## InCrBr6 (space group C2)
r2SCAN+U+rVV10 results
n(In 5s) per atom summed over filled states: 0.9
centre of gravity of the occupied In 5s states with respect to the top of the valence band: -5.80 eV
n(In 5p) per atom summed over filled states: 1.5
n(Cr 3d) per atom summed over filled states: 4.5
centre of gravity of the occupied Cr 3d states with respect to the top of the valence band: -2.09 eV
n(Br 4p) per atom summed over filled states: 5.3

## SrNi2Cu (space group R-3m, #166)
r²SCAN results
average Sr Bader charge: 1.33 e
average Ni Bader charge: -0.48 e
average Cu Bader charge: -0.37 e

## Ta5Fe4Ru (space group P4/mmm)
r²SCAN results
n(Ta 5d) per atom summed over filled states: 4.0
Ta 5d-band center vs. E_F (occupied states): -2.93 eV
n(Fe 3d) per atom summed over filled states: 6.8
Fe 3d-band center vs. E_F (occupied states): -2.24 eV
n(Ru 4d) per atom summed over filled states: 7.3
Ru 4d-band center vs. E_F (occupied states): -3.55 eV

## orthorhombic CrVO4
r2SCAN+U results
11 component of the elastic stiffness tensor in Voigt notation: 267 GPa
12 component of the elastic stiffness tensor in Voigt notation: 92.3 GPa
13 component of the elastic stiffness tensor in Voigt notation: 79.1 GPa
22 component of the elastic stiffness tensor in Voigt notation: 151 GPa
23 component of the elastic stiffness tensor in Voigt notation: 50.0 GPa
33 component of the elastic stiffness tensor in Voigt notation: 168 GPa

## NbNiAu (space group P-6m2, #187)
r²SCAN results
nearest-neighbour bond length d(Ni–Au): 2.53 Å
nearest-neighbour Nb–Nb distance: 2.71 Å

## Ag4TeS4 (space group I4/m, #87)
r²SCAN results
16 component of the elastic stiffness tensor in Voigt notation: 5.7 GPa

## PdSc3O6 (space group R-3, #148)
r²SCAN results
maximum integrated spin magnetization within an atomic sphere: 1.26 Bohr magnetons

## VMoPd3 (space group C2/m, #12)
r²SCAN results
EFG tensor eigenvalue V_zz for V: 1.54 ×10²¹ V/m²
electric field gradient asymmetry η at the vanadium nucleus: 0.61
magnitude of e²qQ/h at the V site: 1.94 MHz
highest zero-field quadrupole resonance frequency of the V nuclei: 0.400 MHz
EFG tensor eigenvalue V_zz for Mo: 1.42 ×10²¹ V/m²
electric field gradient asymmetry η at the molybdenum nucleus: 0.37